Compound, Space group, System, Functional, Remark, Formation energy [eV]
InN, F-43m, "neutral In interstitial, 32-atom cell, N-rich", PBEsol, doubtful, 6.17
Sb₂Se₂Te, R3m, "neutral selenium-site vacancy (6-fold site), 35-atom cell, from the pure elements", PET-OMat-S+D3(BJ) (machine-learned potential), -, 1.90
LiSbSe2, P21/m, "neutral Sb interstitial, 32-atom cell, from the pure elements", PBEsol, doubtful: it includes the strain energy of another functional's geometry, 0.87
ordered AlP₀.₆As₀.₄, R3m, "neutral phosphorus-on-arsenic antisite defect (site 2 of 2), 30-atom cell, from the pure elements", MACE-MPA-0 (machine-learned potential), -, -0.36